Crystal; Case; Theory; Remark; Result
a-HfO2 with an OH site density of 6.7 sites/nm²; "reaction O-[C3H9Si]* + HfI4 → O-HfI3* + [C3H9Si]I at a full inhibitor layer of (dimethylamino)trimethylsilane (bound by SiMe3(NMe2) + H* → SiC3H9* + C2H7N; 2.5 per nm²), less one molecule per cell,, 1.19 nm² cell, gas at 10 Pa"; transition-state theory on rev-vdW-DF2//r2SCAN+rVV10; "not checked against measurements; one patch of a glass that a learned potential made; with estimated vibrations"; "log10 of the net rate per site in s⁻¹, ignoring competing reactions (150 °C) -4.8; log10 of the net rate per site in s⁻¹, ignoring competing reactions (250 °C) -4.3; log10 of the net rate per site in s⁻¹, ignoring competing reactions (350 °C) -3.8"
clean (100) surface of TiN; "reaction C7H5O2* → C7H5O* + O* at a full inhibitor layer of benzoic acid (bound by PhCOOH → C7H5O2* + ½ H2; 5.6 per nm²), 1.78 nm² cell"; transition-state theory on optB88-vdW//r2SCAN+rVV10; "r2SCAN+rVV10 missed its lab check on layers' densities and losses; faster ways of decomposing weren't searched; the product can fall back, so it assumes a further step that takes 1 s; the products may lie far above their lowest places; with estimated vibrations"; "log10 of the net rate per site in s⁻¹, ignoring competing reactions (150 °C) -26.5; log10 of the net rate per site in s⁻¹, ignoring competing reactions (250 °C) -21.5; log10 of the net rate per site in s⁻¹, ignoring competing reactions (350 °C) -18.1; log10 of the net rate per site in s⁻¹, ignoring competing reactions (450 °C) -15.6"
a-SiO2 with an OH site density of 4.1 sites/nm²; "reaction O-[C10H23Si]* + Ru(EtCp)2 → O-Ru(EtCp)* + [C10H23Si]EtCp (Ru(EtCp)2 = bis(ethylcyclopentadienyl)ruthenium) at a full inhibitor layer of (dimethylamino)dimethyl(octyl)silane (bound by SiMe2(nOct)(NMe2) + H* → SiC10H23* + C2H7N; 2.8 per nm²), 1.45 nm² cell, gas at 10 Pa"; transition-state theory on ωB97M-V//r2SCAN+rVV10; "not checked against measurements; a structure isn't fully relaxed; from a constrained structure, not a true saddle; one patch of a glass that a learned potential made; the final products' energy is unknown; the slab has a lower form; with estimated vibrations"; "log10 of the net rate per site in s⁻¹, ignoring competing reactions (150 °C) -56.3; log10 of the net rate per site in s⁻¹, ignoring competing reactions (250 °C) -46.1; log10 of the net rate per site in s⁻¹, ignoring competing reactions (350 °C) -39.2"